First-principles data

Q: What does r²SCAN-D4//ωB97X-D3(BJ) give for gaseous Fe(dmbd)(CO)3⁺ (doublet, cation of: tricarbonyl(2,3-dimethylbutadiene)iron)?
A: The electronic spin-state splitting E<sub>quartet</sub> − E<sub>doublet</sub> is 1.31 eV.

Task: estimate the r²SCAN-D4//ωB97X-D3(BJ) result for gaseous PdF(hfac)⁺ (doublet, cation of: fluoro(hexafluoroacetylacetonato)palladium).
Answer: electronic spin-state splitting E<sub>quartet</sub> − E<sub>doublet</sub> 0.53 eV